DFT results

1. Co$_2$Ni$_4$CuPt$_3$ (space group #5): DFT (r2SCAN) magnetic moment 0.8 μB per atom
2. Ag$_5$InSn (space group #123), neutral antisite Sn on the Ag sublattice (12-fold site), 28-atom supercell, elemental reference states: PET-OMAD-S (machine-learned potential) energy of formation 0.4 eV